First-principles data

| Compound | Functional | Silicon-chlorine distance in the activated complex (bond being broken) [angstrom] | ν‡ (magnitude of the imaginary frequency, fixed slab) [1/cm] | Q$_{ads}$^TS (Bader, net) [e] | Change in forward activation energy on including zero-point energy [eV] |
|---|---|---|---|---|---|
| dissociation of adsorbed SiClF$_2$ into adsorbed SiF$_2$ and an adsorbed Cl atom on Ni-terminated δ-Ni$_2$Si(100) (axes b < a < c) | rev-vdW-DF2 | 2.93 | 91 | -0.18 | -0.02 |
| Cl abstraction from SiCl$_2$N(C(CH$_3$)(NCH$_3$))(CH$_3$)* by the Si-terminated NiSi$_2$(111) surface to give SiClN(C(CH$_3$)(NCH$_3$))(CH$_3$)* and Cl* | rev-vdW-DF2 | 2.50 | 90 | -0.51 | -0.01 |